r2SCAN gives Y2NiCu3Ge4 (space group P-4m2) a per-atom electron population of the occupied Ge(4s) states of 1.5, a normalized first moment of the occupied Ge 4s projected density of states about EF of -9.05 eV, a per-atom electron population of the occupied Ge(4p) states of 3.2 and a normalized first moment of the occupied Ge 4p projected density of states about EF of -3.56 eV.

r²SCAN+rVV10 predicts that As2Se3 (space group P-31c) has a per-atom electron population of the occupied As(4s) states of 1.9, a normalized first moment of the occupied As 4s projected density of states about EF of -10.76 eV, a per-atom electron population of the occupied As(4p) states of 2.7, a per-atom electron population of the occupied Se(4p) states of 4.3 and a normalized first moment of the occupied Se 4p projected density of states about EF of -3.20 eV.

r²SCAN+U gives MnO₂ (space group No. 60) a per-atom electron population of the occupied Mn(3d) states of 4.8, a manganese 3d band centre (filled states only, valence band top at zero) of -4.35 eV, a per-atom electron population of the occupied O(2p) states of 4.9 and an oxygen 2p band centre (filled states only, valence band top at zero) of -3.43 eV.

r2SCAN gives GdNi₂Si₂ (space group No. 139) a per-atom electron population of the occupied Si(3p) states of 3.0 and a normalized first moment of the occupied Si 3p projected density of states about EF of -3.59 eV.

r2SCAN gives LiInMo2O8 (space group C2/c) a per-atom electron population of the occupied In(5s) states of 0.5, an indium 5s band centre (filled states only, valence band top at zero) of -4.88 eV, a per-atom electron population of the occupied In(5p) states of 0.7, an indium 5p band centre (filled states only, valence band top at zero) of -3.38 eV, a per-atom electron population of the occupied Mo(4d) states of 3.3 and a molybdenum 4d band centre (filled states only, valence band top at zero) of -3.83 eV.

r2SCAN predicts that AgNb₃O₈ (space group No. 8) has a per-atom electron population of the occupied Ag(4d) states of 9.8, a silver 4d band centre (filled states only, valence band top at zero) of -1.30 eV, a per-atom electron population of the occupied Nb(4d) states of 2.5, a niobium 4d band centre (filled states only, valence band top at zero) of -4.42 eV, a per-atom electron population of the occupied O(2p) states of 4.8 and an oxygen 2p band centre (filled states only, valence band top at zero) of -3.19 eV.

r2SCAN gives CeYO₂Te (space group No. 107) a per-atom electron population of the occupied Ce(5d) states of 1.4, a cerium 5d band centre (filled states only, valence band top at zero) of -4.95 eV, a per-atom electron population of the occupied Ce(4f) states of 1.2, a cerium 4f band centre (filled states only, valence band top at zero) of -0.56 eV, a per-atom electron population of the occupied Y(4d) states of 1.3 and an yttrium 4d band centre (filled states only, valence band top at zero) of -4.96 eV.

r2SCAN predicts that Y₂NiGe₂ (space group No. 12) has a per-atom electron population of the occupied Ge(4p) states of 3.1 and a normalized first moment of the occupied Ge 4p projected density of states about EF of -2.78 eV.

r2SCAN predicts that Ba10N5ClF4 (space group R-3m) has a per-atom electron population of the occupied Ba(5p) states of 5.9, a barium 5p band centre (filled states only, valence band top at zero) of -12.54 eV, a per-atom electron population of the occupied N(2p) states of 4.8, a nitrogen 2p band centre (filled states only, valence band top at zero) of -0.41 eV, a per-atom electron population of the occupied Cl(3p) states of 5.7 and a chlorine 3p band centre (filled states only, valence band top at zero) of -4.51 eV.

r2SCAN predicts that Ti12Ga3Sn (space group Pmmm) has a per-atom electron population of the occupied Sn(5s) states of 1.3, a normalized first moment of the occupied Sn 5s projected density of states about EF of -8.49 eV, a per-atom electron population of the occupied Sn(5p) states of 3.3 and a normalized first moment of the occupied Sn 5p projected density of states about EF of -3.22 eV.

r2SCAN predicts that MgPd₁₄Ag (space group No. 38) has a per-atom electron population of the occupied Pd(4d) states of 9.3, a normalized first moment of the occupied Pd 4d projected density of states about EF of -2.48 eV, a per-atom electron population of the occupied Ag(4d) states of 9.8 and a normalized first moment of the occupied Ag 4d projected density of states about EF of -4.53 eV.

r2SCAN predicts that Sc₂ZrOs₃Si₃ (space group No. 38) has a per-atom electron population of the occupied Sc(3d) states of 2.0, a normalized first moment of the occupied Sc 3d projected density of states about EF of -2.63 eV, a per-atom electron population of the occupied Zr(4d) states of 3.1, a normalized first moment of the occupied Zr 4d projected density of states about EF of -3.06 eV, a per-atom electron population of the occupied Os(5d) states of 7.1 and a normalized first moment of the occupied Os 5d projected density of states about EF of -3.02 eV.

r2SCAN predicts that Y₂Co₂Sn (space group No. 65) has a per-atom electron population of the occupied Sn(5p) states of 3.1 and a normalized first moment of the occupied Sn 5p projected density of states about EF of -2.31 eV.

r2SCAN predicts that Na₂In₃Ge (space group No. 8) has a per-atom electron population of the occupied In(5s) states of 1.2, a normalized first moment of the occupied In 5s projected density of states about EF of -5.62 eV, a per-atom electron population of the occupied In(5p) states of 2.2, a normalized first moment of the occupied In 5p projected density of states about EF of -2.77 eV, a per-atom electron population of the occupied Ge(4s) states of 1.4 and a normalized first moment of the occupied Ge 4s projected density of states about EF of -8.45 eV.

r²SCAN+rVV10 predicts that Ba₂MnSbSe₅ (space group No. 36) has a per-atom electron population of the occupied Ba(5p) states of 6.0, a normalized first moment of the occupied Ba 5p projected density of states about EF of -12.51 eV, a per-atom electron population of the occupied Mn(3d) states of 5.3, a normalized first moment of the occupied Mn 3d projected density of states about EF of -2.93 eV, a per-atom electron population of the occupied Sb(5s) states of 1.9 and a normalized first moment of the occupied Sb 5s projected density of states about EF of -8.24 eV.

r2SCAN gives SrTa₂O₃(PO₄)₂ (space group No. 166) a per-atom electron population of the occupied Ta(5d) states of 2.3, a tantalum 5d band centre (filled states only, valence band top at zero) of -4.30 eV, a per-atom electron population of the occupied P(3p) states of 1.0, a phosphorus 3p band centre (filled states only, valence band top at zero) of -5.13 eV, a per-atom electron population of the occupied O(2p) states of 5.0 and an oxygen 2p band centre (filled states only, valence band top at zero) of -2.79 eV.

r2SCAN gives Nb₅Pt₃ (space group No. 65) a per-atom electron population of the occupied Nb(4d) states of 4.2, a normalized first moment of the occupied Nb 4d projected density of states about EF of -2.37 eV, a per-atom electron population of the occupied Pt(5d) states of 8.8 and a normalized first moment of the occupied Pt 5d projected density of states about EF of -4.12 eV.

r2SCAN predicts that RhIrCuGe (space group F-43m) has a per-atom electron population of the occupied Rh(4d) states of 8.5, a normalized first moment of the occupied Rh 4d projected density of states about EF of -2.87 eV, a per-atom electron population of the occupied Ir(5d) states of 8.2, a normalized first moment of the occupied Ir 5d projected density of states about EF of -3.18 eV, a per-atom electron population of the occupied Cu(3d) states of 9.7 and a normalized first moment of the occupied Cu 3d projected density of states about EF of -2.69 eV.

r2SCAN gives BaAg₄Al₉ (space group No. 140) a per-atom electron population of the occupied Ba(5p) states of 6.0, a normalized first moment of the occupied Ba 5p projected density of states about EF of -14.01 eV, a per-atom electron population of the occupied Ag(4d) states of 9.7, a normalized first moment of the occupied Ag 4d projected density of states about EF of -6.20 eV, a per-atom electron population of the occupied Al(3p) states of 2.4 and a normalized first moment of the occupied Al 3p projected density of states about EF of -4.18 eV.

r2SCAN predicts that K₁₄ZnGe₁₆ (space group No. 31) has a per-atom electron population of the occupied K(3p) states of 6.0, a potassium 3p band centre (filled states only, valence band top at zero) of -14.81 eV, a per-atom electron population of the occupied Zn(3d) states of 10, a zinc 3d band centre (filled states only, valence band top at zero) of -7.24 eV, a per-atom electron population of the occupied Ge(4s) states of 1.6 and a germanium 4s band centre (filled states only, valence band top at zero) of -7.04 eV.

r2SCAN gives La₄Sn₂O (space group No. 11) a per-atom electron population of the occupied Sn(5p) states of 3.0, a normalized first moment of the occupied Sn 5p projected density of states about EF of -1.59 eV, a per-atom electron population of the occupied O(2p) states of 4.6 and a normalized first moment of the occupied O 2p projected density of states about EF of -5.43 eV.

r²SCAN+rVV10 predicts that C₆H₆N₄O₄ (space group No. 9) has a per-atom electron population of the occupied C(2p) states of 2.6, a carbon 2p band centre (filled states only, valence band top at zero) of -5.53 eV, a per-atom electron population of the occupied H(1s) states of 0.5, a hydrogen 1s band centre (filled states only, valence band top at zero) of -6.93 eV, a per-atom electron population of the occupied O(2p) states of 4.4 and an oxygen 2p band centre (filled states only, valence band top at zero) of -4.11 eV.

r²SCAN+U predicts that CaNi2O4 (space group Pbcm) has a per-atom electron population of the occupied Ni(3d) states of 8.0, a nickel 3d band centre (filled states only, valence band top at zero) of -3.64 eV, a per-atom electron population of the occupied O(2p) states of 5.1 and an oxygen 2p band centre (filled states only, valence band top at zero) of -2.91 eV.

r2SCAN gives La₅In₂Si₂ (space group No. 64) a per-atom electron population of the occupied In(5p) states of 2.0, a normalized first moment of the occupied In 5p projected density of states about EF of -1.10 eV, a per-atom electron population of the occupied Si(3p) states of 2.9 and a normalized first moment of the occupied Si 3p projected density of states about EF of -2.02 eV.

r²SCAN+rVV10 gives Tl₂PbZnBr₆ (space group No. 1) a per-atom electron population of the occupied Tl(6s) states of 2.0, a thallium 6s band centre (filled states only, valence band top at zero) of -3.31 eV, a per-atom electron population of the occupied Tl(6p) states of 0.8, a per-atom electron population of the occupied Pb(6s) states of 2.0, a lead 6s band centre (filled states only, valence band top at zero) of -6.30 eV and a per-atom electron population of the occupied Pb(6p) states of 1.4.

r2SCAN predicts that Ta₄NiB (space group No. 124) has a per-atom electron population of the occupied Ta(5d) states of 4.0, a normalized first moment of the occupied Ta 5d projected density of states about EF of -2.35 eV, a per-atom electron population of the occupied Ni(3d) states of 8.7, a normalized first moment of the occupied Ni 3d projected density of states about EF of -2.61 eV, a per-atom electron population of the occupied B(2p) states of 2.6 and a normalized first moment of the occupied B 2p projected density of states about EF of -3.41 eV.

r2SCAN gives ScFe₂Al₄ (space group No. 139) a per-atom electron population of the occupied Sc(3d) states of 2.1, a normalized first moment of the occupied Sc 3d projected density of states about EF of -1.96 eV, a per-atom electron population of the occupied Fe(3d) states of 6.8, a normalized first moment of the occupied Fe 3d projected density of states about EF of -2.51 eV, a per-atom electron population of the occupied Al(3p) states of 2.4 and a normalized first moment of the occupied Al 3p projected density of states about EF of -3.70 eV.

r2SCAN predicts that Zr2MoSi2 (space group P4/mbm) has a per-atom electron population of the occupied Zr(4d) states of 3.1, a normalized first moment of the occupied Zr 4d projected density of states about EF of -2.49 eV, a per-atom electron population of the occupied Mo(4d) states of 5.4, a normalized first moment of the occupied Mo 4d projected density of states about EF of -1.95 eV, a per-atom electron population of the occupied Si(3p) states of 2.9 and a normalized first moment of the occupied Si 3p projected density of states about EF of -3.46 eV.

r²SCAN+U gives Mn₂FeF₆ (space group No. 136) a per-atom electron population of the occupied Mn(3d) states of 5.1, a manganese 3d band centre (filled states only, valence band top at zero) of -2.60 eV, a per-atom electron population of the occupied Fe(3d) states of 6.1, an iron 3d band centre (filled states only, valence band top at zero) of -3.30 eV, a per-atom electron population of the occupied F(2p) states of 5.8 and a fluorine 2p band centre (filled states only, valence band top at zero) of -5.41 eV.

r2SCAN predicts that SrSi(BO3)2 (space group R-3) has a per-atom electron population of the occupied Si(3p) states of 1.0, a silicon 3p band centre (filled states only, valence band top at zero) of -5.82 eV, a per-atom electron population of the occupied B(2p) states of 1.1, a boron 2p band centre (filled states only, valence band top at zero) of -4.49 eV, a per-atom electron population of the occupied O(2p) states of 5.0 and an oxygen 2p band centre (filled states only, valence band top at zero) of -2.69 eV.

r2SCAN predicts that Co₂TiGa (space group No. 123) has a per-atom electron population of the occupied Ga(4p) states of 2.7 and a normalized first moment of the occupied Ga 4p projected density of states about EF of -3.83 eV.

r2SCAN gives Hf₂Ti₅In₅ (space group No. 12) a per-atom electron population of the occupied Hf(5d) states of 3.2, a normalized first moment of the occupied Hf 5d projected density of states about EF of -1.72 eV, a per-atom electron population of the occupied Ti(3d) states of 2.9, a normalized first moment of the occupied Ti 3d projected density of states about EF of -1.16 eV, a per-atom electron population of the occupied In(5s) states of 1.1 and a normalized first moment of the occupied In 5s projected density of states about EF of -6.10 eV.